First-principles data

BaAu2AlSn (space group P4/nmm) (at 2 GPa) was studied in DFT (r2SCAN), where its relative volume variation equals -2.732 %.

Within DFT (LDA), Cu4 Fe1 S5 (space group I-4) is found to have a magnetic moment of 0.2 μB/atom.

Within OFR2, Al1 Co1 Cu1 (space group I4mm) (-0.75% [100] uniaxial strain) is found to have an electronic density of states near the Fermi level (within about 0.2 eV) of 0.470 states/eV per atom and an average Fermi velocity of 4.012 10⁵ m/s.

Ag1 Al3 Bi2 Se2 (space group P-4m2) was studied in DFT-PBEsol, where its formation enthalpy equals -0.2 eV per atom.

magnesium acetylide (space group P4<sub>2</sub>/mnm) (-1.5% biaxial strain parallel to (100)) was studied in DFT-PBEsol, where its atomic volume equals 12 Å^3/atom.

Within DFT (r2SCAN), Hf1 K2 O6 Ta1 (space group P4/mmm) is found to have a calculated band-gap energy of 0.0 eV.

Within DFT (r2SCAN), Se7 Si2 Y2 (space group C2/m) is found to have a reciprocal of the direction-averaged inverse hole effective mass of 0.590 m_0, a Hill-averaged shear modulus G<sub>H</sub> of 20.46 GPa, a modulus of elasticity (Hill average) of 53.60 GPa, a Voigt-Reuss-Hill Poisson ratio ν<sub>VRH</sub> of 0.309 and a v<sub>L</sub> (polycrystal) of 4.210 km s⁻¹.

Within DFT (LDA), In4 Mg1 Mn1 Se8 (space group R3m) (remark: not the ground state) is found to have an electronic density of states near the Fermi level (within about 0.4 eV) of 0.210 states/eV per atom, a spin polarisation in the vicinity of the Fermi level of 21.74 % and a largest on-site spin moment of 4.015 μ_B.